When a substrate-free HfO2 film 6 cation layers thick, cut parallel to the (101) plane of the tetragonal P42/nmc crystal (indexed on a 3.6 × 3.6 × 5.2 Å cell, 1×2 cell, bare, doped with 1 Si for Hf per 89 Å² cell, dopants in the middle layers) is calculated with one-shot HSE06 on r2SCAN+rVV10 orbitals and geometries (remark: not checked against measurements), the Si incorporation energy with uptake of α-cristobalite SiO2 and release of monoclinic HfO2 is 0.910 eV per Si.